Within OFR2, palmierite-type K2PbMo2O8 (on the lattice of Tl2PbMo2O8) (remark: doubtful) is found to have an electron effective mass of 1.61 electron masses.
monoclinic Al4AsP3S8Se8 in C2 was studied in PBEsol, where its electron effective mass equals 0.65 electron masses.